Simulation summary

LAK on r2SCAN geometries gives a Zn atom (bonded to 5 O at 2.03 to 2.09 Å) in amorphous In-Ga-Zn-O (In:Ga:Zn = 1:1:2) (undefected host, quenched structure no. 2) (remark: such values missed their lab check; a learned potential made the glass) a C_Q(⁶⁷Zn) of 18.5 MHz.
r2SCAN with semicore states predicts that a Zn atom (bonded to 5 O at 1.91 to 2.16 Å) in a-InGaZnO₄ (low density, 5.53 g/cc) (undefected host, quenched structure no. 3) (remark: such values missed their lab check; a learned potential made the glass) has a C_Q(⁶⁷Zn) of -9.1 MHz.
r2SCAN with semicore states gives a Zn atom (bonded to 4 O at 1.91 to 2.10 Å) in amorphous In-Ga-Zn oxide (In:Ga:Zn = 5:1:3) (defect-free, quenched sample 3) (remark: such values missed their lab check; a learned potential made the glass) a C_Q(⁶⁷Zn) of 36.7 MHz.
HSE06 on r2SCAN geometries gives a Zn atom (bonded to 4 O; 3.60 Å from the defect) at an O vacancy holding one H (charge -1; as H on metal; the missing O was bonded to 2 Ga and 1 Zn; nearest metals Ga at 1.7 Å, Zn at 1.8 Å, Ga at 2.5 Å, Zn at 3.1 Å and Zn at 3.3 Å) in amorphous Ga-Zn mixed oxide with a molar Ga-to-Zn ratio of 1:5 (remark: such values missed their lab check; a learned potential made the glass; metals trap two of the electrons, and in HSE06 such forms are almost never as stable as charge +1) a C_Q(⁶⁷Zn) of -21.4 MHz.
LAK on r2SCAN geometries predicts that a Zn atom (bonded to 4 O; 2.29 Å from the defect) at interstitial H (charge +1; as a hydroxyl; nearest metals Zn at 2.3 Å, Zn at 2.4 Å, Zn at 2.5 Å, Zn at 2.6 Å and Zn at 2.7 Å) in amorphous In-Zn oxide (In:Zn = 1:3) (remark: such values missed their lab check; a learned potential made the glass) has a C_Q(⁶⁷Zn) of -23.8 MHz.
HSE06 on r2SCAN geometries predicts that a Zn atom (bonded to 4 O; 2.80 Å from the defect) at interstitial H (charge -1; as a hydroxyl; nearest metals Ga at 2.4 Å, Zn at 2.7 Å, Ga at 2.8 Å, Zn at 2.8 Å and Zn at 3.0 Å) in amorphous In-Ga-Zn oxide (In:Ga:Zn = 3:1:1) (remark: such values missed their lab check; a learned potential made the glass; it may ionize in a larger cell; metals trap two of the electrons, and in HSE06 such forms are almost never as stable as charge +1; includes a lasting rearrangement of the glass) has a C_Q(⁶⁷Zn) of -27.3 MHz.
LAK on r2SCAN geometries gives a Zn atom (bonded to 4 O at 1.89 to 2.14 Å) in amorphous In-Ga-Zn-O (In:Ga:Zn = 1:3:2) (undefected host, quenched structure no. 4) (remark: such values missed their lab check; a learned potential made the glass) a C_Q(⁶⁷Zn) of -32.9 MHz.
HSE06 on r2SCAN geometries predicts that a Zn atom (bonded to 4 O; 3.22 Å from the defect) at interstitial H (charge -1; as H on metal; nearest metals Ga at 1.8 Å, In at 1.8 Å, Zn at 2.5 Å, In at 2.8 Å and Ga at 2.8 Å) in amorphous In-Ga-Zn-O (In:Ga:Zn = 4:2:3) (remark: such values missed their lab check; a learned potential made the glass; usually not the lowest form at this charge) has a C_Q(⁶⁷Zn) of -5.5 MHz.